Calculated properties

We ran r2SCAN-D4//ωB97X-D3(BJ) on gaseous RhOBr⁺ (quartet, cation of: bromooxorhodium) (remark: the doublet is spin-contaminated, so the true gap may differ much; a ground state's spin is unsure) and found that its change in electronic energy from quartet to doublet is 0.14 eV.

When the reaction Ir(MeCp)(cod)* → Ir(cyclo[CCH2CH2CHCHCH2CH2CH])(MeCp)* + H* on Ir(111) precovered with 5.6 NH per nm² (1.61 nm² cell, cod: 1,5-cyclooctadiene) is calculated with rev-vdW-DF2 (remark: this method missed its lab check on clean surfaces' barriers; the layer has a lower arrangement that the search missed; the search may have missed a lower arrangement of the layer; it binds differently on the clean surface; the clean surface's value is doubtful), the ΔΔE_TS (covered − clean, each vs. gas phase) is 1.05 eV.

We ran transition-state theory on optB88-vdW//r2SCAN+rVV10 on MoO2Cl2 adsorbed on a full inhibitor layer of bis(dimethylamino)dimethylsilane (bound by SiMe2(NMe2)2 + H* → SiC4H12N* + C2H7N; 0.7 per nm²) on SiOCH, modeled as methylated amorphous SiO₂ with 2.8 Si-CH₃ and 1.4 OH per nm² (1.45 nm² supercell, gas pressure 10 Pa) (remark: not checked against measurements; one patch of a glass that a learned potential made; the slab may have a lower form; with estimated vibrations) and found that its log10 of the equilibrium fractional coverage of the molecular (non-dissociated) precursor state at 400 °C, ignoring its reactions is -8.6.

We ran HSE06 + Boltzmann transport with a constant mean free path on MgHg (Pm-3m) (r2SCAN structure) (remark: the same calculation in r2SCAN missed its lab check; the mean Hall coefficient's sign depends on the scattering that is assumed) and found that its ordinary low-field Hall coefficient RH at 295 K (negative for electrons) is -0.217 ×10⁻¹⁰ m³/C.

When an In atom (bonded to 6 O; to 5 O without the defect; 3.64 Å from the defect) at an O vacancy holding one H (charge -1; as H on metal; the missing O was bonded to 3 In; nearest metals Ga at 1.6 Å, In at 2.1 Å, In at 2.1 Å, In at 2.2 Å and In at 3.9 Å) in amorphous In-Ga-Zn oxide (In:Ga:Zn = 10:1:1) is calculated with r²SCAN (remark: such values missed their lab check, which had only other elements; a learned potential made the glass; it may ionize in a larger cell; metals trap two of the electrons, and in HSE06 such forms are almost never as stable as charge +1), the indium-115 quadrupolar coupling C_Q is -154 MHz and the electric-field-gradient (EFG) asymmetry η is 0.85.

We ran rev-vdW-DF2 on SiH2F adsorbed on W(110) (remark: this method missed its lab check) and found that its formation energy relative to HF(g), SiH₄(g) and H₂(g) is -3.43 eV.

When Ru(CH3C(CH2)C(CH2)CH2)(CO)3 adsorbed on Al-terminated RuAl(100) is calculated with optB88-vdW//rev-vdW-DF2 (remark: the same calculation in rev-vdW-DF2 missed its lab check; some starts fell apart, so it may be short-lived), the formation energy w.r.t. Ru(s) + CH₄(g) + H₂O(g) + H₂(g) is 8.59 eV.

When the gas-phase dissociative ionization e⁻ + ZrMeF → ZrF⁺ + CH3 + 2 e⁻ is calculated with B2GP-PLYP-D3(BJ)//ωB97X-D3(BJ) (remark: not checked against measurements; a ground state's spin is unsure), the minimum energy thermochemically required for the reaction at 0 K is 9.62 eV.

When tetragonal AlRe₂ (#139) (0.2 at% Al above stoichiometry) is calculated with RPBE + transition-state theory with r2SCAN vibrations (remark: the same calculation in r2SCAN missed its lab check on diffusion in compounds; the path's top is no true saddle, so the barrier is a little low; a lower path may exist), the activation energy for net-transport (non-tracer) diffusion of whole formula units along the c axis at 300 °C is 5.49 eV, the log10[Df.u. (cm² s⁻¹)] for net mass transport, not tracer diffusion, at 100 °C, ∥ c is -74.6, the log10[Df.u. (cm² s⁻¹)] for net mass transport, not tracer diffusion, at 300 °C, ∥ c is -48.7 and the log10[Df.u. (cm² s⁻¹)] for net mass transport, not tracer diffusion, at 400 °C, ∥ c is -41.5.

We ran optB88-vdW//rev-vdW-DF2 on the reaction Si(CH3)(N(C(CH3)(NCH3))(CH3))* → Me-amd* + SiCH3* on Ni(111) (Me-amd: N,N'-dimethylacetamidinate) (remark: not checked against measurements) and found that its ΔE of reaction with adsorbates at infinite separation is -0.08 eV.

When substitutional rhenium on the titanium site (ReTi) in TiN is calculated with PBEsol (remark: not checked against measurements), the lowest eigenvalue of the elastic dipole tensor (positive for lattice expansion) is 1.0 eV, the second-largest principal component of the elastic dipole tensor (positive if the defect expands the lattice) is 1.3 eV and the highest principal component of the elastic dipole tensor, P_max (positive for expansion of the host) is 1.3 eV.

When a neutral P atom interacting with a neutral Xe atom in vacuum (lowest-energy spin-unrestricted solution found) is calculated with scalar-relativistic r2SCAN, the ⟨S²⟩ at 3.25 Å is 3.75, the ⟨S²⟩ at 3.5 Å is 3.75 and the ⟨S²⟩ at 3.75 Å is 3.75.

When polar orthorhombic (Pca21) HfO2 with Y on 3.12% of the cation sites and Ta on 3.12% of the cation sites (stress-free, one quasi-random Hf30YTaO64 cell) is calculated with PBEsol (remark: not checked against measurements), the lattice constant a is 5.233 Å, the lattice constant b is 5.023 Å and the lattice parameter c is 5.048 Å.

We ran r2SCAN on HSE06 geometries on a calcium interstitial defect (Caᵢ) in Si (charge +1, spin 1/2, about C3v symmetry, nucleus: Si with 4 Si at 2.31 to 2.51 Å and 1 Ca at 2.55 Å, 2.55 Å from the atom with the most spin) (remark: probably depends on the cell's size) and found that its ∫(ρ↑ − ρ↓) dV over the atom's Voronoi cell is 0.021 electrons.

When an inhibitor layer of methanesulfonic acid (bound by MeSO3H + OH* → CH3SO3* + H2O) on a-Al₂O₃ with an OH site density of 7.2 sites/nm² (surface cell area 1.11 nm², 0.9 molecules nm⁻²) is calculated with r2SCAN+rVV10 (remark: one patch of a glass that a learned potential made; the slab has a lower form), the covered area fraction (van der Waals spheres) is 0.20, the maximum pinhole diameter is 8.8 Å and the average adsorbate height above the surface (to the top atom of each molecule) is 2.6 Å.

We ran transition-state theory with Eckart tunneling on r2SCAN-D4//ωB97X-D3(BJ) on the gas-phase abstraction Mo(PhEt)2 + OH → Mo(cyclo[C(CHCH3)CHCHCHCHCH])(PhEt) + H2O (PhEt: ethylbenzene) (remark: not checked against measurements; in ωB97M-V at 300 °C it's limited by collisions, so only an upper bound; overstated, as the saddle lies below the reactants) and found that its log₁₀ of the rate coefficient in cm³ molecule⁻¹ s⁻¹ at 100 °C in the high-pressure limit is -9.3, its log₁₀ of the rate coefficient in cm³ molecule⁻¹ s⁻¹ at 200 °C in the high-pressure limit is -9.2, its log₁₀ of the rate coefficient in cm³ molecule⁻¹ s⁻¹ at 300 °C in the high-pressure limit is -9.2 and its log₁₀ of the rate coefficient in cm³ molecule⁻¹ s⁻¹ at 400 °C in the high-pressure limit is -9.1.

When an O atom (bonded to 3 In and 1 Ga; to 2 In and 1 Ga without the defect; 3.63 Å from the defect) at interstitial H (charge -1; as a hydroxyl; nearest metals Ga at 2.4 Å, In at 2.6 Å, In at 2.7 Å, In at 2.8 Å and In at 3.2 Å) in amorphous In-Ga-Zn-O (In:Ga:Zn = 4:1:1) is calculated with LAK on r2SCAN geometries (remark: such values missed their lab check; a learned potential made the glass; metals trap two of the electrons, and in HSE06 such forms are almost never as stable as charge +1; includes a lasting rearrangement of the glass; the sign means little, as η is near 1), the electric quadrupole coupling constant C_Q of the O-17 nucleus is -3.47 MHz.

We ran r²SCAN on an O atom (bonded to 1 In, 1 Ga and 1 Zn; 2.84 Å from the defect) at interstitial H (charge +1; as a hydroxyl; nearest metals Ga at 2.5 Å, In at 2.7 Å, Ga at 2.8 Å, Zn at 2.8 Å and In at 2.9 Å) in amorphous In-Ga-Zn-O (In:Ga:Zn = 2:2:1) (remark: such values missed their lab check; a learned potential made the glass) and found that its electric quadrupole coupling constant C_Q of the O-17 nucleus is 6.05 MHz and its electric-field-gradient (EFG) asymmetry η is 0.29.

When the surface reaction CH₂N* → HCN* + H* on the Si-terminated PtSi(011) surface (axes b < a < c) is calculated with rev-vdW-DF2, the C–H distance in the transition state, breaking bond is 1.91 Å, the imaginary frequency of the transition state (magnitude, rigid slab) is 473 cm⁻¹, the total net Bader charge of the adsorbed species in the TS geometry is -0.86 e and the ZPE correction to the forward barrier is -0.17 eV.

When an O atom (neighbours Ga at 1.85 Å (which has 4 O), Ga at 1.92 Å (5 O), Zn at 1.93 Å (4 O)) in amorphous InGaZnO₄ (a-InGaZnO₄) (pristine, quenched model 4, 1 eV broadening, energies calibrated against the measured ZnO peak) is calculated with r2SCAN with a full core hole (remark: such values missed their lab check; a learned potential made the glass), the leading-edge position of the O K-edge XAS at σ_abs = 0.25 Mb is 532.66 eV, the normalized first moment of the O K-edge XAS spectrum over 528–548 eV is 538.81 eV, the position of the 1st of 2 absorption peaks at the O K edge is 535.1 eV and the O K-edge absorption peak energy (2nd of 2 peaks) is 541.2 eV.

When the gas-phase dissociative electron attachment e⁻ + CFBrI2 → CFBrI + I⁻ is calculated with r2SCAN-D4//ωB97X-D3(BJ) (remark: not checked against measurements), the minimum energy thermochemically required for the reaction at 0 K is -1.35 eV.

We ran TASK on r2SCAN+rVV10 geometries on a shorted MIM structure with TaN(001) plates and a (001)-oriented Pca2_1 Hf₀.₅Zr₀.₅O₂ insulator (cation-ordered monodomain film of 8 cation layers, rocksalt TaN electrodes strained to the film lattice, sharp interfaces, P relative to cubic fluorite) (remark: not checked against measurements; the electrode is strained by up to 6.9%) and found that its out-of-plane electric field E_film (negative if opposed to the polarization P) is -2.5 MV/cm.

When the reaction P2* → 2 P* on Si-terminated NbSi₂(10-12) is calculated with RPBE//rev-vdW-DF2 (remark: the surface itself rearranges), the activation energy from the adsorbed reactant is 0.70 eV.

When substitutional gallium on the tin site (GaSn) in rutile SnO₂ (#136) is calculated with DD-RSH-CAM (remark: the carriers may be the host's own; a charge may not be stable; the host's gap may be too wide; this method missed its lab check), the ε(0/+) − Ev is 1.28 eV and the Ec − ε(0/+) is 2.86 eV.